HSE06 run on BiInOTe (space group Cmme), at 1.5 GPa finished: calculated band gap = 0.00 eV
HSE06 run on Si₃CO₈ (space group P1) (remark: doubtful) finished: m_h* (harmonic average over directions) = 5.144 m_e
B3PW91 run on Hg₄MgS₃Te₂ (space group R3m) finished: calculated band gap = 0.00 eV
HSE06 run on KNaSnF₆ (potassium sodium tin fluoride) (space group P312), constrained to the KNaTiF₆ lattice finished: calculated direct band gap = 8.143 eV
r2SCAN run on Ba₄PBiO (space group I4mm), [100]–[001] shear strain: +0.75% finished: lowest optical-branch frequency at the BZ center (negative for an imaginary mode) = 31.64 cm-1
r2SCAN run on BaCaZnTe₃ (barium calcium zinc telluride) (space group Cmcm), [001]–[100] shear strain: +6.75% finished: ε_s = 13.9
SevenNet-l3i5 (machine-learned potential) run on PbZr₂Ca₂GeO₁₀ (space group P1) finished: θ_D from elastic constants = 408.7 K
r2SCAN run on ZnAl₂Se₄ (zinc aluminum selenide) (space group I4̄2m), +2% (110) biaxial strain finished: ΔE vs. the undeformed cell = 6.301 meV atom⁻¹, avg. in-plane stress (+ = tension) = 2.036 GPa
r2SCAN run on Zn₂Cd₂Mg₂Te₅S (space group C2) finished: calculated direct band gap = 1.644 eV
optB88-vdW run on Ta2WMo (space group P4/mmm) finished: volume per atom = 16.9 A^3/atom
Tersoff (force field) run on GeSi₃ (space group R3̄), +1% [0001] uniaxial strain, lateral dimensions fixed finished: ΔE vs. the undeformed cell = 0.872 meV atom⁻¹, σ (uniaxial, tension positive) = 1.466 GPa
rVV10 run on ZrHf₂S₄Se₂ (space group P3m1) (remark: without LO-TO splitting) finished: top zone-centre optical mode = 316 cm-1